Simulation summary

1. orthorhombic Pt4Mn3Sc (Pmma): r²SCAN average Sc Bader charge 1.67 e, average Mn Bader charge 0.94 e, average Pt Bader charge -1.12 e
2. cubic MnK2F6: r²SCAN+U single-crystal elastic constant C11 37.7 GPa, single-crystal elastic constant C12 16.7 GPa, single-crystal elastic constant C44 12.3 GPa
3. monoclinic Fe4K14O13 (P21/c): r²SCAN+U single-crystal elastic constant C44 17.9 GPa, single-crystal elastic constant C55 18.9 GPa, single-crystal elastic constant C66 20.8 GPa, single-crystal elastic constant C15 1.7 GPa, single-crystal elastic constant C25 0.3 GPa, single-crystal elastic constant C35 1.4 GPa
4. tetragonal MoCs2Br2F4 (I4/mmm): r²SCAN+U+rVV10 mh* (ab plane) 4.3 m_e, mh* along c 2.7 m_e
5. In2Te3 (Imm2): HSE06 computed smallest direct gap 0.97 eV, computed band gap including spin-orbit coupling 0.85 eV, computed smallest same-k valence-to-conduction gap with SOC 0.85 eV [expt.: In2Te3 (F-43m): smallest direct gap = 1.14 eV (298 K); In2Te3 (α, F-43m): band gap = 1.03 eV (300 K, indirect, optical)]
6. tetragonal Pd5FeTe (P4/mmm): r²SCAN d ln M/d ln V 0.29, bulk modulus under hydrostatic loading 146 GPa
7. monoclinic OsMo2Ti8 (C2/m): r²SCAN bare conduction-electron plasma energy Ep 2.94 eV, lowest bare plasma energy over all polarisations 2.87 eV, lowest volume plasmon energy Ep 18.83 eV, αs (opaque sample) 40 %, visible light transmittance of a 10 nm film 20 %, width of the photon-energy range with hyperbolic dispersion 0.00 eV
8. tetragonal Ga3Zn4PtSr2 (P-4m2): r²SCAN 4p-projected electron count per Ga site in the occupied bands 3.2, barycentre of the filled part of the Ga 4p band referenced to the Fermi energy -2.36 eV
9. hexagonal V3C2As (P63/mmc): r²SCAN mean Bader basin volume V_Bader of V 8.2 Å3, mean Bader basin volume V_Bader of C 10.9 Å3, mean Bader basin volume V_Bader of As 18.3 Å3
10. NaAgSn2Cl6 (R3): r²SCAN+rVV10 principal EFG component Vzz at the Na site 0.41 ×10²¹ V/m², Na-site field-gradient asymmetry parameter 0.00, magnitude of e²qQ/h at the Na site 1.03 MHz, highest zero-field quadrupole resonance frequency of the Na nuclei 0.516 MHz, principal EFG component Vzz at the Ag site 4.92 ×10²¹ V/m², Ag-site field-gradient asymmetry parameter 0.00
11. tetragonal PdMoN4H12O4 (I41/amd): r²SCAN+rVV10 shifted to the HSE06 gap direct absorption onset at α = 1 μm⁻¹ 5.59 eV, computed blueshift of the absorption onset from the bandgap 0.53 eV, direct absorption onset at α = 10 μm⁻¹ 6.11 eV, direct absorption coefficient at 589 nm 0.00 per μm, maximum theoretical PV efficiency for a 0.5-micrometer-thick absorber (direct absorption only) 0.0 %
12. cubic InSc3S (Pm-3m): r²SCAN 3p-projected electron count per S site in the occupied bands 4.5, barycentre of the filled part of the S 3p band referenced to the Fermi energy -6.07 eV